Sc-Pd-Au compound Sc$_2$PdAu (space group No. 123) by r2SCAN => in-plane ρ$_0$ × λ (⊥ c) 8.719 10⁻¹⁶ Ω m², c-axis resistivity–mean free path product 8.248 10⁻¹⁶ Ω m²